Computed values

Q: What does SCAN+rVV10 give for Sb-site As (As_{Sb}) in trigonal europium magnesium antimonide (EuMg2Sb2) in P-3m1, #164 (8.33% As)?
A: The average DOS within approximately ±0.4 eV of the Fermi level is 1.217 states/eV per atom, the degree of spin polarisation around EF is 99.22 %, the total spin magnetic moment of the cell is 42 μ_B and the highest spin magnetic moment among all atomic sites is 6.654 μ_B.

Q: What does HSE06 give for the (110) surface of BeGeAs2 in I-42d (3.8 Å film)?
A: The conduction band minimum below the vacuum level is 4.2 eV.

Task: estimate the LDA result for Mn substituting for W in hexagonal WO3 in P6/mmm (16.7% Mn).
Answer: total spin magnetic moment of the cell 1 μ_B and highest spin magnetic moment among all atomic sites 1.029 μ_B

Q: What does PBEsol give for the (10-10) face of hexagonal hafnium copper silicide (Hf3Cu4Si2) in P-62m, #189 (21.6 Å film)?
A: The theoretical band gap is 0.0 eV.

Task: estimate the PBEsol result for orthorhombic manganese cobalt silicide (Mn5Co6Si) in Immm, #71.
Answer: bulk elastic modulus 230 GPa

Task: estimate the r2SCAN result for a neutral F self-interstitial (F_{i}) in triclinic AlSeO4F in P-1, #2 (28-atom cell).
Answer: theoretical HOMO-LUMO energy gap ΔEHL 1.578 eV

Q: What does MACE-MPA-0 (machine-learned potential) give for orthorhombic Cu2SiSSe2 in Cmc21, #36?
A: The lowest zone-centre optic mode frequency (negative when imaginary) is 49.67 1/cm.

Q: What does PBEsol give for the (11-20) surface of Ni2AgCuIn2 in P3m1 (6.5 Å film)?
A: The average DOS within approximately ±0.2 eV of the Fermi level is 0.608 states/eV per atom.